1. Al2 Ni2 Sc1 (P4/nmm, #129), Ta_Sc, 1 out of 8: optB86b-vdW DOS within ~0.4 eV of EF 0.691 states/eV per atom
2. Sr2Ru3O8 (C2/m), neutral Sr vacancy, 26-atom cell, from the pure elements: r2SCAN+rVV10 (remark: doubtful: it includes the strain energy of another functional's geometry) formation energy E_f 7.3 eV
3. V2CdBr6 (C2/m): DFT (LDA) (remark: not the ground state; doubtful: it includes the strain energy of another functional's geometry) formation energy -1.0 eV per atom
4. Ge5 Si3 Sn4 (Cm, #8), Ga_Sn (site 2 of 4), dopant: Ga, 25%: LAK DOS within ~0.4 eV of EF 0.191 states/eV per atom
5. Zr4NiZn3 (P4/mmm): DFT-PBEsol (remark: without LO-TO splitting) highest-frequency Γ mode without LO–TO splitting 205 1/cm
6. Au1 C2 Si1 Ta4 (P-6m2, #187): MACE-MPA-0 (machine-learned potential) elastic stiffness coefficient c44 93.09 GPa, Poisson's ratio (Hill) 0.313, polycrystalline longitudinal sound velocity 4.787 km/s, speed of sound (shear waves, polycrystal) 2.498 km/s, Debye temperature ΘD from the average sound velocity 343.1 K
7. Cu2 Mn1 S4 Sb1 (I-42m, #121): HISS maximum local spin moment 4.389 μB
8. Al2 Fe1 Mn1 (Fm-3m, #225): MACE-MPA-0 (machine-learned potential) frequency of the lowest Γ-point optical mode (negative values denote imaginary frequencies) 141.9 1/cm
9. Cs3CdBr5 (I4/mcm), Al substituting for Cd, 1 in 4: WC (remark: doubtful) total spin magnetic moment of the cell 0.500 μB, maximum local spin moment 0.216 μB
10. Ga1 In5 Y6 (Cmmm, #65): DFT (LDA) (remark: doubtful: it includes the strain energy of another functional's geometry) formation energy -0.6 eV per atom
11. Cu1 Ga1 Zr1 (P-6m2, #187), Hf_Zr (site 1 of 2), 1 out of 12: r2SCAN+SOC substitution energy E_sub 0.2 eV
12. Mo3 Si4 Zr2 (P21/c, #14): DFT-r2SCAN DOS within ~0.4 eV of EF 0.546 states/eV per atom
13. Ge1 Ni2 Si1 Ti2 (110) surface (Pmc21, #26), 9.7-Å-thick slab: r2SCAN+rVV10 DOS within ~0.2 eV of EF 0.785 states/eV per atom
14. Pb5 S1 Se4 (I4/m, #87): GW (G0W0 from r2SCAN) theoretical maximum bandgap in the neighbourhood of the Fermi energy 0.610 eV, theoretical gap between the highest occupied and lowest unoccupied levels 0.610 eV
15. Ga1 In3 Se4 (Pmm2, #25), Hg_Ga, 1 out of 4: B3LYP (remark: doubtful) total spin magnetic moment of the cell 0.500 μB, maximum local spin moment 0.047 μB
16. Cu1 In4 Ni1, (101) slab, thickness ≈ 7 Å, indexed as {111} in the underlying cubic cell: DFT-PBEsol DOS within ~0.2 eV of EF 0.507 states/eV per atom
17. Br4 O1 Tl1 W1 (C2/m, #12), V_Br⁰ (site 2 of 2), 28 atoms per supercell, pure elements as reference: r2SCAN+rVV10 formation energy E_f 2.6 eV
18. Mg3Sc4Cu (P4/mmm), (110) surface, 9.2 Å film: DFT-HSE06 (remark: doubtful: it includes the strain energy of another functional's geometry) surface energy γ 1.2 J/m²
19. C5 Si4 W1 (R3m, #160), vanadium incorporated on the tungsten sublattice, 1 out of 4: mBEEF (remark: doubtful: it includes the strain energy of another functional's geometry) substitution energy E_sub -1.3 eV
20. Al4 Fe3 Zn1 (P4/mmm, #123), Al_Fe⁰ (site 1 of 3), 32 atoms per supercell, pure elements as reference: DFT-PBEsol (remark: doubtful) formation energy E_f 1.4 eV
21. Au1 Ca1 Ga1 In1 (C2/m, #12): DFT-PBEsol cell parameter a 10.46 angstrom, lattice constant b 4.490 angstrom, c lattice constant 7.196 angstrom, density 8.295 g cm⁻³, mean NN distance 2.799 angstrom, conventional unit-cell parameter β 92.28 degrees
22. inverse trirutile Cr2WO6 (100) surface (P42/mnm, #136), 9.1-Å-thick slab: BEEF-vdW (remark: not the ground state) maximum local spin moment 2.782 μB
23. Cd5 Pb1 S2 Se4 (Cm, #8), V_Cd⁰ (site 2 of 5), 36 atoms per supercell, pure elements as reference: GAM (remark: doubtful: it includes the strain energy of another functional's geometry) formation energy E_f 1.1 eV
24. RbZnP (P-6m2): DFT-PBEsol V/N 25 Å³/atom
25. SbTe5 (P2/m), neutral Te-on-Sb antisite, 48-atom cell, Sb-rich: DFT-r2SCAN formation energy E_f 0.2 eV
26. Al1 Cl1 O1 (Pca21, #29), two-dimensional (2D) nanosheet, 2-layer-thick film: DFT (LDA) EA 4.1 eV
27. ZrTiN (Pmn21): DFT-r2SCAN theoretical band gap 0.0 eV
28. Cd2SeTe (Cm): HSE12s theoretical maximum bandgap in the neighbourhood of the Fermi energy 1.400 eV, theoretical gap between the highest occupied and lowest unoccupied levels 1.400 eV
29. Fe8 Si1 (I4/mmm, #139): DFT-PBEsol (remark: doubtful) speed of sound (shear waves, polycrystal) 4.162 km/s, Debye temperature ΘD from the average sound velocity 631.4 K
30. Ag2 In1 Y1, (110) slab, thickness ≈ 10 Å, Cd substituted for the outermost Ag: DFT-PBEsol E_vac − EF 4.1 eV
31. Co1 Rh8 (110) surface (I4/mmm, #139), 11.3-Å-thick slab: r2SCAN+rVV10 (remark: not the ground state) DOS within ~0.2 eV of EF 1.418 states/eV per atom, spin polarization P close to the Fermi level 0.56 %, maximum local spin moment 2.289 μB
32. Ge1 Si5 (R3, #146), V_Ge⁰ (site 1 of 2), supercell size: 48 atoms: DFT-r2SCAN mean outward relaxation of the nearest neighbours around the defect -0.184 angstrom, maximum change in position of a host atom 0.248 angstrom